Q: What does PBEsol+SOC give for neutral hydrogen at an interstitial site (H(i)) in ScGe2TaO8 in No. 119 (calculated in a cell of 24 atoms) (remark: doubtful: differences from other cells or methods may come from unequal k-meshes, smearings or other settings)?
A: The highest spin magnetic moment among all atomic sites is 0.535 μ_B.